DFT results

| compound | space group | case | functional | remark | result |
|---|---|---|---|---|---|
| gas-phase ion-pair formation e⁻ + MoCpMe(CO) → MoMe(CO)⁺ + Cp⁻ + e⁻ | - | - | ωB97M-V//ωB97X-D3(BJ) | not checked against measurements; a ground state's spin is unsure | thermochemical onset at 0 K 8.90 eV |
| SiHF$_3$ adsorbate on Mo$_5$Si$_3$(110), Si-terminated | - | - | optB88-vdW//rev-vdW-DF2 | the same calculation in rev-vdW-DF2 missed its lab check; some starts fell apart, so it may be short-lived | adsorption energy ΔE$_{ads}$ (exothermic negative) -0.30 eV; E$_f$ [HF(g)/SiH$_4$(g)/H$_2$(g) reference] -4.37 eV |
| RhAl | Pm-3m | Cl trapped at a vacancy of Al, Cl next to 8 Rh and 6 Al | PBEsol on rescaled r2SCAN geometries | not checked against measurements; the small cell strains the interstitial, raising its energy | E$_b$ of interstitial Cl to the vacancy (no ZPE, E$_b$ > 0 for attraction) 4.53 eV; Cl–vacancy binding energy (relative to interstitial Cl, positive for attraction, with r2SCAN ZPE correction) 4.57 eV |
| an adatom of Ti on the Se face on free-standing monolayer WSSe (Janus 2H) | - | - | HSE | the same atoms are lower as another defect; such sites, shapes and spins missed their lab check | net spin polarization N_↑ − N_↓ in the +2 charge state 2 Bohr magnetons; nearest-neighbour Ti–Se distance in charge state +2 2.53 Å; height of the Ti atom above the outermost atomic plane (q = +2) 1.61 Å; Bader charge on Ti (q = +2) 1.36 e; net spin polarization N_↑ − N_↓ in the +1 charge state 3 Bohr magnetons; nearest-neighbour Ti–Se distance in charge state +1 2.63 Å |
| amorphous In-Ga-Zn oxide (In:Ga:Zn = 3:2:1) | - | In atom (bonded to 6 O; 3.41 Å from the defect) at interstitial H (charge +1; as a hydroxyl; nearest metals In at 2.6 Å, Ga at 2.6 Å, In at 2.8 Å, In at 3.1 Å and In at 3.1 Å) | r²SCAN | not checked against measurements; a learned potential made the glass; includes a lasting rearrangement of the glass; without the cell's charged background, about 0.2 eV higher per unit of positive charge; with the core hole its sign may differ | initial-state In 1s core-level shift (CLS) from the mean In binding energy in the defect-free film 0.09 eV; initial-state In 1s core-level binding energy shift relative to the same atom in the defect-free structure 0.17 eV |
| the gas-phase ion-pair formation e⁻ + WHCl → WH⁺ + Cl⁻ + e⁻ | - | - | ωB97M-V//ωB97X-D3(BJ) | not checked against measurements | thermochemical onset at 0 K 8.78 eV |
| He + Tl system (two neutral atoms in free space) | - | lowest electronic state found, unrestricted calculation | scalar-relativistic PBE0 | unlike r2SCAN's | net number of unpaired electrons at 0.6 Å 1 |
| dissociation of adsorbed H$_2$O$_2$ into 2 adsorbed OH on Cu(111) | - | - | rev-vdW-DF2 | - | breaking O–O bond length in the transition state 1.53 Å; rigid-slab imaginary frequency at the first-order saddle point, given as a positive number 138 1/cm; net Bader charge on the adsorbate in the activated complex -0.07 e; ZPE difference between transition state and initial state -0.03 eV |
| Ce-doped t-Hf$_{0.5}$Zr$_{0.5}$O$_2$ (P42/nmc, 12.5% Ce on cation sites) | - | in-plane cell vectors of the polar phase's (001) plane scaled by -2% biaxial strain, own orientation of lowest energy, one special quasi-random Hf$_{14}$Zr$_{14}$Ce$_4$O$_{64}$ cell | r²SCAN | not checked against measurements; the tetragonal cell is distorted, and is tetragonal only on average | one third of the trace of the optical dielectric tensor 5.11 |
| CuAl$_2$ | I4/mcm | tin-on-copper substitution (Sn$_{\mathrm{Cu}}$) | r²SCAN | - | Sn magnetic moment 0.0 Bohr magnetons; defect relaxation volume 20.0 Å3; closest Sn-Cu contact 2.47 Å; closest Sn-Al contact 2.79 Å |
| pristine (111) facet of Au | - | ordered monolayer of the phosphonic acid C10H6F17O3P (R-PO(OH)2 → RPO3H* + ½ H2, R = 1H,1H,2H,2H-perfluorodecyl) | optB88-vdW on rev-vdW-DF2 geometries | not checked against measurements; without the herringbone reconstruction; a small difference, which magnifies errors | ΔE$_{rxn}$ per additional molecule for a coverage change from 2.29 to 2.75 nm⁻² (exothermic if negative) -2.0 eV; ΔE$_{rxn}$ per additional molecule for a coverage change from 2.75 to 3.43 nm⁻² (exothermic if negative) -1.9 eV |
| melt-quenched amorphous InGaZnO$_4$ (quench rate 270 K/ps) | - | In atom (bonded to 5 O; 3.98 Å from the defect) at interstitial H (charge -1; as a hydroxyl; nearest metals Zn at 2.5 Å, In at 2.5 Å, In at 2.7 Å, Zn at 2.7 Å and Zn at 2.8 Å) | r²SCAN | such values missed their lab check, which had only other elements; a learned potential made the glass; the structure isn't a minimum in HSE06; it may ionize in a larger cell; metals trap two of the electrons, and in HSE06 such forms are almost never as stable as charge +1; includes a lasting rearrangement of the glass | ¹¹⁵In C_Q -121 MHz; EFG tensor asymmetry 0.47 |
| gas-phase dissociative electron attachment e⁻ + Se(vinyl)Cl → Se(vinyl)⁻ + Cl | - | - | ωB97M-V//ωB97X-D3(BJ) | not checked against measurements | thermochemical onset at 0 K 0.52 eV |
| Cl replacing O in the W(110)/m-HfO$_2$(010)/W(110) MIM stack | - | 1.9 angstrom from the electrode's outer atomic plane at interface no. 1, bonding partners 1 Hf and 2 W, 9.4×10¹³ per square centimetre | HSE | one site in one model; includes another atom's leaving its site; only its sign was checked against measurements | Δφ$_{bn}$ (positive if EWF rises) 0.01 eV |
| 3C-SiC | F-43m | diffusion of interstitial gallium, path: the lowest for long-range travel, charge +3 | HSE | not checked against measurements | migration barrier 2.84 eV |
| titanium-doped Hf$_{0.5}$Zr$_{0.5}$O$_2$, monoclinic P21/c polymorph, 3.12% cation-site doping | - | no applied stress, one SQS realization with cell contents Zr$_{16}$Hf$_{15}$TiO$_{64}$ | r2SCAN+rVV10 | - | average Bader charge of Ti 2.35 e; average Bader charge of Hf 2.72 e; average Bader charge of Zr 2.68 e; average Bader charge of O -1.35 e |